DFT results

formula  symmetry  system  functional  remark  substitution energy [eV]
Zr2AuGe2  P4/mbm  Sc substituting for Zr, 1 in 12  r²SCAN+SOC  doubtful: it includes the strain energy of another functional's geometry  -0.47